compound & case & functional & remark & ⟨d⟩ of the stretching bonds [Å] & k$_∥$ (Cartesian, interatomic, along the bond) [eV/Å²] & contribution of the assigned motion to the band [%] \\
\hline
(101)-oriented alpha-cristobalite SiO$_2$ with 4.9 Q3 Si-OH surface sites per nm² & band of the C-C stretch of CH bonded to two C and Ru (the lower in wavenumber of 2 such; one mode per cell) at the reacting site after the step O-H* + RuCp2 → O-Ru(C5H5)* + CpH, cell covering 1.6 square nanometres & r2SCAN+rVV10 & the product may have lower forms & 1.435 & 27.6 & 77 \\